Calculated properties

Crystal	System	Method	Remark	M_tot per cell [μB]	max. atomic spin moment ms [μB]
chalcopyrite CuBS2	Re_Cu, 1 of 8 replaced	r2SCAN+D3(BJ)	doubtful: the moment doesn't fit the electron count, so bands are partly filled on this k-mesh	0.667	0.327